Simulation summary

The reaction SiH2(NEt2)2 → C8H21N2Si* + H* (by C-H scission; SiH2(NEt2)2 = bis(diethylamino)silane) on bare (110) face of molybdenum (1.12 nm² surface unit cell) was studied in r2SCAN+rVV10, where its C–H separation at the saddle point for the bond that breaks equals 1.53 Å and its lower limit on the imaginary-mode wavenumber at the TS equals 1173 cm^-1.